DFT results

DD-PBE0 on HSE06 geometries predicts that the Mo-F pair (Mo_In–F_i) in c-In2O3 (charge +1, spin 1/2, on the In site with 6 O at a mean 2.19 Å, about C1 symmetry, nucleus: In with 6 O at 2.16 to 2.25 Å, 3.42 Å from the atom with the most spin) has an e²Qq/h of ¹¹⁵In of 171 MHz and a local spin population from Voronoi analysis of 0.006 electrons. PBEsol on HSE06 geometries predicts that the Zn-vacancy pair (ZnGa–VO) in InGaZnO4 (P2/m, no. 10) (Ga and Zn ordered in rows, charge 0, spin 1/2, on the O site with 2 Ga and 2 Zn at a mean 1.99 Å, about Cs symmetry, nucleus: In with 6 O at 2.16 to 2.21 Å, 4.86 Å from the atom with the most spin, mean of 2 alike) (remark: this charge is never the stable one) has an e²Qq/h of ¹¹⁵In of 147 MHz and a local spin population from Voronoi analysis of 0.004 electrons.